DFT results

monoclinic NaLiGe4N6 [Cm]
functional: PBE
remark: doubtful: it includes the strain energy of another functional's geometry
formation energy referenced to the Cmc21 phases of LiGe2N3 and NaGe2N3: 9.308 meV/atom